DFT results

Task: estimate the r2SCAN+rVV10 result for non-polar orthorhombic (Pbcn) HfO2 with Y on 6.25% of the cation sites and Nb on 6.25% of the cation sites (clamped to the polar phase's (001) plane at 0% biaxial strain, in its own lowest orientation, one quasi-random Hf28Y2Nb2O64 cell).
Answer: effective CN of Y 5.9, average bond distance of Y to its bonded neighbors 2.236 angstrom, effective CN of Hf 5.8, average bond distance of Hf to its bonded neighbors 2.090 angstrom, effective CN of Nb 5.5 and average bond distance of Nb to its bonded neighbors 1.990 angstrom

Q: What does r2SCAN+rVV10 give for antipolar orthorhombic Pbca Hf0.5Zr0.5O2 with an yttrium cation fraction of 12.5% and a compensating oxygen-vacancy concentration of 3.12% of O sites (clamped to the polar phase's (111) plane at -2% biaxial strain, in its own lowest orientation, one quasi-random Hf14Zr14Y4O62 cell)?
A: The effective CN of Y is 6.8, the average bond distance of Y to its bonded neighbors is 2.274 angstrom, the effective CN of Hf is 6.6, the average bond distance of Hf to its bonded neighbors is 2.116 angstrom, the effective CN of Zr is 6.6 and the average bond distance of Zr to its bonded neighbors is 2.129 angstrom.